Formula & Case & Theory & Remark & Result \\
\hline
N2 adsorbed on Hf/N-terminated HfN(100) & - & detailed balance with unit sticking on RPBE//rev-vdW-DF2 & the same calculation in rev-vdW-DF2 missed its lab check on binding energies; the program warned about an electronic state & log10 of the desorption rate constant in s⁻¹ (200 °C) 11.7; log10 of the desorption rate constant in s⁻¹ (300 °C) 12.2; log10 of the desorption rate constant in s⁻¹ (400 °C) 12.5 \\
adsorbed MoO(HCl)(NH) on β-phase Mo$_2$N(001) with a mixed Mo–N termination & - & RPBE//rev-vdW-DF2 & the same calculation in rev-vdW-DF2 missed its lab check; some starts fell apart, so it may be short-lived & formation energy (against Mo(s), HCl(g), NH3(g), H2O(g) and H2(g)) -0.64 eV \\
ligand exchange reaction [Ga(H$_2$O)$_6$]³⁺ + C$_2$H$_3$O$_2$⁻ → [Ga(C$_2$H$_3$O$_2$)(H$_2$O)$_5$]²⁺ + H$_2$O in water & ligand, in any protonation state: acetate & r2SCAN-D4/SMD//B3LYP-D4 with no outer waters & the same calculation in ωB97M-V/SMD missed its lab check; the method's mean absolute error on like measurements is 8.8 log units & log10 of the binding constant at 25 °C 15.3 \\
Pca2_1 Hf$_{0.5}$Zr$_{0.5}$O$_2$:Al with 6.25% Al on the cation sublattice and 1.56% compensating plus 1.56% uncompensated V_O on the O sublattice & mechanically free, single SQS configuration Hf$_{15}$Zr$_{15}$Al$_2$O$_{62}$, uniform polarization flip, spacer layers turn polar and polar layers turn into spacers & DFT-PBEsol & the same calculation in r2SCAN+rVV10 missed its lab check; real films switch at far lower fields & intrinsic coercive field from the path's steepest slope (forward) 10.2 MV/cm; intrinsic coercive field from the path's steepest slope (backward) 5.6 MV/cm \\
hydrogenated amorphous carbon with 36 atomic percent hydrogen (simulated as C$_{96}$H$_{54}$) & one HCl molecule, lowest-energy site in one cell, centered 2.78 Å from the nearest atom of the pristine glass, shortest contact H–C 2.22 Å & PBE0-D3(BJ) on r2SCAN+rVV10 geometries & not checked against measurements; the glass is a bond-switching model; for the intact gas, which may also react with the glass & solution energy (from the free gas, negative if bound) -0.57 eV \\
Si-N bond breaking in silicon nitride (modeled by the cluster Si(NHSiH$_3$)$_2$F-NHSiH$_3$) by an aqueous etchant of HF plus H$_3$PO$_4$ & 3 more waters included explicitly, 1 mol dm⁻³ etchant with its components already associated, proceeds associatively & ωB97M-V/SMD//B3LYP-D4 & this method missed its lab check & Gibbs energy of the reactant complex relative to the separated reactants (25 °C) 22.2 kJ/mol; Gibbs energy of the first transition state relative to the separated reactants (Si-F forms and H transfer, 25 °C) 41.6 kJ/mol; Gibbs energy of the first intermediate relative to the separated reactants (adduct, 25 °C) -11.4 kJ/mol; Gibbs energy of the second transition state relative to the separated reactants (2 H transfers, 25 °C) 10.1 kJ/mol; Gibbs energy of the second intermediate relative to the separated reactants (adduct, 25 °C) -1.8 kJ/mol; Gibbs energy of the third transition state relative to the separated reactants (Si-O forms, 25 °C) 9.9 kJ/mol \\
conversion of cyclo[CH(SiH$_2$)CHCHCHCH]* to cyclo[CH(SiH)CHCHCHCH]* + H* over RhSi(011) (MnP prototype, Si-terminated, axes b < a < c) & - & optB88-vdW//rev-vdW-DF2 & not checked against measurements & reaction energy (each species adsorbed separately) 0.11 eV \\
Σ3 (55-1)/(117)[1-10] asymmetric tilt grain boundary in rock-salt TiC & - & DFT-r2SCAN & not checked against measurements & grain boundary energy 2.083 J/m²; excess volume per area 0.25 Å \\